Calculated properties

According to DFT-r2SCAN, NaB3O3(OH)4 (C2/c, #15) has a hole effective mass along a direction 23° from [10−1] of 9.8 m_0 and a hole effective mass along a direction 30° from [101] of 38 m_0.
At the r2SCAN+rVV10 level, BiAsSe3 (R3m, #160) shows an electron density-of-states effective mass of 0.25 m_0, a Nc at 300 K of 3.1e+18 cm^-3, an energy difference between the first and second conduction bands of 0.75 eV, a hole effective mass mh* of 0.49 m_0, a hole DOS mass mdh of 1.2 m_0 and an effective DOS Nv (T = 300 K) of 3.4e+19 cm^-3.
At the r2SCAN+rVV10 level, Ti2AsTe6 (C2/m, #12) shows a R(450 nm) of 42 %, a R(550 nm) of 38 %, a R(633 nm) of 38 % and a R(650 nm) of 38 %.
According to DFT-r2SCAN, Lu5In3 (P6_3/mcm, #193) has a resistivity–mean free path product along the worst axis of 27.6 ×10⁻¹⁶ Ω m².